Within a dielectric-dependent hybrid + SOC, the junction between β-Ga₂O₃ and β-Al₀.₅In₀.₂₅Ga₁.₂₅O₃ (substrate: β-Ga₂O₃(001)) is found to have an electron barrier from the first layer into the second of 0.185 eV, a calculated first layer's gap of 5.04 eV and a calculated second layer's gap of 5.16 eV.
Within r²SCAN, rhombohedral CaHf₃N₄ (R3̄m, rhombohedral) is found to have a volume of 12.2 Å³ per atom.
Within r²SCAN+rVV10, Cmc21 Rb2S3(110) on P4mm PbTiO3(100) is found to have a work of separation of 0.503 J/m², a shortest distance across of 2.54 Å and an interface dipole of -1.06 eV.
R-3m KYS2(10-14) on R-3m RbErS2(10-14) was studied in r²SCAN+rVV10 with HSE06 band edges (remark: 4f levels left out), where its valence offset (film less substrate) equals -0.166 eV and its conduction offset (film less substrate) equals -0.0772 eV.